Computed values

- hydrogen-passivated Si(100)-2×1 surface with a single H on every dimer atom, surface Si atom (bonded to 3 Si, and to O of the adsorbate; level with the adsorbate-free surface's top heavy atom) beside reacted trifluoroacetylacetone (enol) (turned into C5H6F3O2 (with H from the slab, on Si)), adsorbed at an areal density of 0.85/nm²: PBEsol ΔSCF on r2SCAN+rVV10 geometries (remark: its lab check passed, but had no case like this; other products may be lower) core-level Si 2p3/2 binding energy (from the vacuum level of the adsorbate-free surface, calibrated to one measured line) 104.87 eV, core-level Si 2p3/2 binding-energy shift (relative to the substrate's own line) 0.88 eV
- uncovered (111) face of CoSi₂ with a terminal silicon–cobalt–silicon trilayer, surface Si atom (bonded to 3 Co and 3 Si, and to S of the adsorbate; level with the adsorbate-free surface's top heavy atom) beside reacted H2S (split into SH (on Co and Si) and H (on Co)), adsorbed at an areal density of 0.91/nm²: r2SCAN ΔSCF on r2SCAN+rVV10 geometries (remark: its lab check passed, but had no case like this; other products may be lower) core-level Si 2p3/2 binding energy (from the Fermi level, calibrated to one measured line) 99.39 eV, core-level Si 2p3/2 binding-energy shift (relative to the substrate's own line) 0.00 eV, initial-state part of the Si 2p3/2 shift (relative to the substrate's own line) 0.06 eV, final-state (screening) part of the Si 2p3/2 shift (relative to the substrate's own line) -0.06 eV
- dried amorphous SiO2, with strained, exposed Si and 1.4 free OH per nm², Si atom (in SiH3; bonded to 3 H, and to O of the surface) of reacted trisilylamine (split into H6NSi2 (on Si) and SiH3 (on O)), coverage 0.69 per nm²: PBEsol ΔSCF on r2SCAN+rVV10 geometries (remark: its lab check passed, but had no case like this; one small patch, and a learned potential made the glass; the surface is metastable, as it has a lower form; other products may be lower) core-level Si 2p3/2 binding energy (from the vacuum level of the adsorbate-free surface, calibrated to one measured line) 107.13 eV, core-level Si 2p3/2 binding-energy shift (relative to the substrate's own line) -1.44 eV
- NiSi(010) (clean surface, Pnma indexing, b = shortest axis), surface Si atom (bonded to 4 Ni, and to O of the adsorbate; 0.2 Å above the adsorbate-free surface's top heavy atom) beside intact adsorbed Co(CO)3(NO), adsorbed at an areal density of 0.89/nm²: RPBE ΔSCF on r2SCAN+rVV10 geometries (remark: its lab check passed, but had no case like this; the thin slab distorts; the surface is metastable, as it has a lower form; partly dissociated, with a bond stretched by over 18%; a bond of the surface opens) core-level Si 2p3/2 binding energy (from the Fermi level, calibrated to one measured line) 100.04 eV, core-level Si 2p3/2 binding-energy shift (relative to the substrate's own line) 0.36 eV
- clean C54 TiSi₂(001) surface, Si atom (in Cl2Si2; bonded to Cl and Si, and to 2 Si and 2 Ti of the surface; one of 2 alike) of reacted Si2Cl6 (split into Cl2Si2 (on Si and Ti), 3 × Cl (on Ti) and Cl (on Si and Ti)), adsorbed at an areal density of 0.64/nm²: r2SCAN ΔSCF on r2SCAN+rVV10 geometries (remark: its lab check passed, but had no case like this; the thin slab distorts; the surface is metastable, as it has a lower form; other products may be lower) core-level Si 2p3/2 binding energy (from the Fermi level, calibrated to one measured line) 99.78 eV, core-level Si 2p3/2 binding-energy shift (relative to the substrate's own line) 0.81 eV, initial-state part of the Si 2p3/2 shift (relative to the substrate's own line) 0.78 eV, final-state (screening) part of the Si 2p3/2 shift (relative to the substrate's own line) 0.03 eV
- β-Si₃N₄ (0001) facet functionalized with NH₂ at 6.0/nm² and NH at 6.0/nm², surface Si atom (bonded to 3 N, and to F of the adsorbate; 1.4 Å below the adsorbate-free surface's top heavy atom) beside reacted XeF2 (split into Xe (with no bond to the surface), F (with no bond to the surface) and F (on Si)), adsorbed at an areal density of 0.67/nm²: HSE06 ΔSCF on r2SCAN+rVV10 geometries (remark: its lab check passed, but had no case like this; other products may be lower) core-level Si 2p3/2 binding energy (from the vacuum level of the adsorbate-free surface, calibrated to one measured line) 105.63 eV, core-level Si 2p3/2 binding-energy shift (relative to the substrate's own line) 0.95 eV